DFT results

Task: estimate the HSE06 result for Nb on Ga's site in wurtzite GaN (space group P63mc) (charge 0, spin 1, about C3v symmetry, nucleus: Ga with 4 N at 1.93 to 1.96 Å, 3.32 Å from the atom with the most spin, mean of 3 alike) (remark: the isotropic part lacks core polarization).
Answer: ⁶⁹Ga A-tensor eigenvalue of least magnitude 33.7 MHz, intermediate-magnitude principal value of the ⁶⁹Ga hyperfine tensor 33.9 MHz and largest-magnitude principal value of the ⁶⁹Ga hyperfine tensor 38.3 MHz